[r2SCAN+rVV10] SiHMe3 adsorbed on bare rutile TiO2(110), coverage 0.87 per nm², reacted: split into SiC3H9 (on O) and OH (with O from the surface, unbound), 1 Si-H bond opened (remark: not checked against measurements; electrons probably enter the slab's conduction band, so it's sensitive to the cell and method; depends on the slab's thickness; other products may be lower): ΔE_ads, reactive, from the gas phase (exothermic < 0) = -1.07 eV